- amorphous InGaZnO4 (cooled at 3 K/ps), O atom (of those within 4 Å) whose 1s level changes most at an O vacancy (charge 0): r2SCAN with a full core hole (remark: such values missed their lab check; a learned potential made the glass; some sites include a lasting rearrangement of the glass) O K-edge XAS onset shift vs. the same atom without the defect (mean of 16 sites) -0.34 eV, O K-edge XANES onset shift vs. the same atom without the defect (min of 16 sites) -0.85 eV, shift in the O K-edge onset energy relative to the same atom in the defect-free structure, highest value among 16 sites 0.20 eV, 1σ spread in the O K-edge onset shift across 16 sites 0.29 eV, site-averaged O K-edge onset shift ΔE_onset for O bonded to 2 Ga and 2 Zn (3 sites, relative to the same atom in the defect-free cell) -0.19 eV, shift of the onset of the O K-edge absorption (relative to the same atom without the defect, mean over the 5 sites where it's bonded to 1 In, 1 Ga and 1 Zn) -0.46 eV